Calculated properties

Task: estimate the HSE06 ΔSCF on r2SCAN+rVV10 geometries result for a surface Hf atom (bonded to 3 O and 3 F, and to F of the adsorbate; 2.7 Å below the adsorbate-free surface's top heavy atom) beside intact adsorbed XeF2 on amorphous HfO2 with 6.7 F atoms/nm² (surface concentration Γ = 0.84 nm⁻²) (remark: its lab check passed, but had no case like this; one small patch, and a learned potential made the glass; the surface is metastable, as it has a lower form; at best metastable, as a reacted form is lower; less sure for a transition metal in a compound).
Answer: core-level Hf 4f7/2 binding-energy shift (relative to the substrate's own line) 0.87 eV

Q: What does HSE06 ΔSCF on r2SCAN+rVV10 geometries give for a Hf atom (in a molecule with no bond to the surface; bonded to 4 N) of intact adsorbed Hf(NEt2)4 on α-cristobalite SiO2 (101) with a trimethylsiloxy grafting density of 2.4 nm⁻² and a surface OH density of 2.4 nm⁻² (surface concentration Γ = 0.61 nm⁻²) (remark: not checked against measurements; one of several forms of this termination; less sure for a transition metal in a compound)?
A: The core-level Hf 4f7/2 binding-energy shift (relative to Hf bonded to 4 N in gaseous Hf(NEt2)4) is -0.61 eV.